Computed values

crystal  space group  case  method  result
In7P4As2Sb  Cm  S-for-P substitution (S_P) (site 3 of 4), 1 in every 12 substituted  r2SCAN  lattice constant a 7.463 Å; lattice constant b 4.296 Å; lattice constant c 24.61 Å; mean distance from the doped site to its 4 nearest neighbours 2.678 Å; change in volume per atom 0.822 %
AgAl2Te4  P-42m  -  r2SCAN  lattice constant a 5.769 Å; lattice constant c 6.719 Å
SrAg2S2  Fddd  K-for-Sr substitution (K_Sr), 1 in every 6 substituted  r2SCAN  lattice constant a 8.784 Å; lattice constant b 8.531 Å; lattice constant c 12.89 Å; mean distance from the doped site to its 6 nearest neighbours 3.218 Å; change in volume per atom 1.128 %
Ni4Cu5  I4/mmm  Mn-for-Ni substitution (Mn_Ni), 1 in every 12 substituted  r2SCAN  lattice constant a 7.507 Å; lattice constant c 3.545 Å; mean distance from the doped site to its 12 nearest neighbours 2.513 Å; change in volume per atom 1.018 %